First-principles data

Crystal  Symmetry  Method  Remark  Result
orthorhombic TmLuS2Br2  No. 25  HSE06  4f levels left out  theoretical band gap Eg 3.80 eV
MgNiRhIn  F-43m  r2SCAN  -  theoretical band gap Eg 0.00 eV
Bi2Te7Cl8  P-1  r2SCAN+rVV10  -  a-axis hole mass mh,a 0.39 m_e; hole mass 4° off the ab-plane normal 1.8 m_e; hole effective mass mh* at 8° from [010] 3.5 m_e
Sc5HfAl6  Immm  r2SCAN  -  reflectance at 450 nm 57 %; reflectance at 550 nm 61 %; reflectance at 633 nm 60 %; reflectance at 650 nm 60 %
V5Fe4Co  P4/mmm  r2SCAN  -  volume per atom 12.4 Å^3/atom
trigonal CsLiRhF6  No. 149  HSE06  -  theoretical min. direct gap 2.35 eV
orthorhombic Mg6Ag5Bi  No. 71  r2SCAN  -  real part of the dielectric function at 633 nm -22; imaginary part of the dielectric constant at a wavelength of 633 nm 20
LiSiS2  P2/m  r2SCAN  -  conduction-band effective mass along b 0.16 m_e; effective electron mass at 6° to the a direction 1.3 m_e; electron mass 6° off the ab-plane normal 3.4 m_e